First-principles data

a Si dangling bond (backed by three C) near the interface of nitrided SiO2 on the polar faces of 4H-SiC, 0.7 Å into the 4H-SiC from interface 1, the Si face, (0001), of 4H-SiC against nitrided SiO2, total charge +1, reaction: Si-H → bare Si + H in a nearby bond; HISS (remark: one path at one site in one model; the same calculation in HSE06 missed its lab check); energy of the transition state relative to the neutral passivated site alone and a hole at the valence edge of 4H-SiC: 2.24 eV; energy of the final state relative to the neutral passivated site alone and a hole at the valence edge of 4H-SiC: 2.18 eV